{"formula": "Mn4B2S6O25", "sg": "P-3", "case": "(10-10) slab, top layer O, then O, from the bulk band edges", "xc": "r²SCAN+U", "electron affinity χ [eV]": 2.37}
{"formula": "BaCuAgSb2", "sg": "P4/nmm", "case": "(112) slab, top layer Cu, then Sb", "xc": "r²SCAN+rVV10", "change in distance of the outermost Cu atoms from the slab midplane on relaxation [Å]": -0.62}
{"formula": "Li7TaO6", "sg": "R3", "case": "nickel-on-lithium substitution (Ni_Li), crystallographic site 9b, atomic coordinates (0.02, 0.73, 0.56)", "xc": "r²SCAN with HSE06 band edges", "ZPL energy for hole capture by the 0 charge state [eV]": 3.26, "reorganization energy for hole capture by the q = 0 defect [eV]": 1.67, "mean phonon energy of the q → q + 1 hole-capture transition with q = 0 [meV]": 50, "lower bound on the electron–phonon coupling strength (Huang–Rhys S) for hole capture at defect charge 0": 33.4, "ΔEb (classical, nonradiative hole capture, q = 0) [eV]": 0.38, "peak emission energy Eem for hole capture at charge 0 (if radiative) [eV]": 1.59}
{"formula": "diamond-cubic Ge", "sg": "Fd-3m", "case": "As on Ge's site next to S on Ge's site", "xc": "HSE06", "remark": "at or just beyond a band edge in HSE06", "(+/-) level relative to the valence band maximum [eV]": 0.80, "(+/-) level's depth below the conduction band minimum [eV]": -0.05}
{"formula": "CuAu-ordered GaSb0.5As0.5", "case": "oxygen-on-arsenic substitution (O_As), defect formation energy minimized over growth conditions", "xc": "r²SCAN+rVV10 with HSE06 band edges", "remark": "further charges may be stable", "defect formation energy ΔHD,q (q = +1, EF = EV) [eV]": 2.52, "defect formation energy ΔHD,q (q = 0, EF = EV) [eV]": 2.78, "defect formation energy ΔHD,q (q = -1, EF = EV) [eV]": 2.89, "defect formation energy ΔHD,q (q = -2, EF = EV) [eV]": 4.07}
{"formula": "YBiSe3", "sg": "P21/m", "case": "Bi vacancy, in the growth that favours it most", "xc": "r²SCAN+rVV10 with HSE06 band edges", "formation energy with the Fermi level at midgap [eV]": 1.22}
{"formula": "aragonite CaCO3", "sg": "Pnma", "case": "native oxygen interstitial (O_i), defect formation energy minimized over growth conditions", "xc": "r²SCAN with HSE06 band edges", "defect formation energy ΔHD,q (q = +1, EF = EV) [eV]": 2.27, "defect formation energy ΔHD,q (q = 0, EF = EV) [eV]": 3.15, "defect formation energy ΔHD,q (q = -1, EF = EV) [eV]": 6.43, "defect formation energy ΔHD,q (q = -2, EF = EV) [eV]": 9.43}
{"formula": "GeV2O4F2", "sg": "Pnma", "case": "(110) slab, top layer O, then V", "xc": "r²SCAN+U", "change in distance of the outermost O atoms from the slab midplane on relaxation [Å]": -0.16}